Calculated properties

Q: What does HSE06-D3(BJ)//r2SCAN+rVV10 give for the etch step (*Si)GeI3 + I2(g) → *SiI + GeI4(g) (I2 breaking the last Ge-Si back bond) on Si(111):H with one H per top Si (in-plane supercell area: 1.15 nm2) (remark: not checked against measurements; crowded by its periodic images)?
A: The adsorption energy before reaction (negative if bound) is -0.75 eV.

Q: What does rev-vdW-DF2//r2SCAN+rVV10 give for the etch step (*O)3HfF + HF(g) → (*O)2HfF2···*OH (HF adding across the Hf-O back bond; Hf in place of the reacting Si atom) on OH-terminated SiO$_2$(101) (α-cristobalite, single silanols, 4.9 OH nm⁻²) (lateral cell size: 1.63 nm²) (remark: not checked against measurements)?
A: The adsorption energy before reaction (negative if bound) is -0.83 eV, the reaction energy (from the separated reactants to the product) is -0.79 eV and the reaction energy (from the separated reactants to the product, at the best site found) is -1.25 eV.